Simulation summary

Ag<sub>2</sub>MnTeO<sub>6</sub> (R3) by LDA+U => calculated E<sub>gap</sub> 0.87 eV
Nb2AlSn3 (Fdd2) by HSE06 => atomic volume 21.7 Å^3/atom
lutetium iron germanide LuFeGe<sub>2</sub> (Cmcm), (001) biaxial strain, ε<sub>∥</sub> = -4.5%, ε<sub>⊥</sub> = 0 by r²SCAN => mean distance to the closest neighbouring atom 2.391 Å, minimum first-shell coordination distance d<sub>min</sub> of Lu 2.943 Å, maximum first-shell bond length around lutetium 3.425 Å
AuGaSeTe (R3m), same cell size and shape as TlGaSeTe by rVV10 => mean distance to the closest neighbouring atom 2.589 Å, mean distance d<sub>avg</sub> of the 4 nearest atoms from the Au site 2.594 Å
hafnium vanadium molybdenum nitride HfVMo<sub>2</sub>N<sub>4</sub> (P3m1), (0001) biaxial strain, ε = -1% by SevenNet-0 (machine-learned potential) => atomic volume 10.2 Å^3/atom
AgSc4AlSe8 (P-42m), +2.4% uniaxial strain along [100], other dimensions held by LDA => calculated E<sub>gap</sub> 1.62 eV
HfTiAsB (P6<sub>3</sub>mc) by r²SCAN => mass density 8.338 g/cm^3, mean distance to the closest neighbouring atom 2.408 Å, unit-cell parameter a 3.434 Å, unit-cell parameter c 12.17 Å, mean distance d<sub>avg</sub> of the 6 nearest atoms from the B site 2.353 Å
Ta-Nb-W-Co compound Ta<sub>2</sub>NbWCo<sub>8</sub> (P-4m2) by AM05 => density of states N(E) averaged over approximately E<sub>F</sub> ± 0.4 eV 1.540 states/eV per atom
mercury thallium aluminum chloride Hg<sub>2</sub>TlAlCl<sub>4</sub> (Cm) by DD-r2SCANH => calculated E<sub>gap</sub> 2.38 eV
strontium copper iridium oxide Sr<sub>3</sub>CuIrO<sub>6</sub> (C2/c) by PBEsol+DMFT => calculated E<sub>gap</sub> 0.00 eV
Na2AgTlF6 (R3), -3% biaxial strain in the (11-20) plane by PBEsol => atomic volume 14.7 Å^3/atom
ZrPtPb (F-43m) by LDA => atomic volume 21.5 Å^3/atom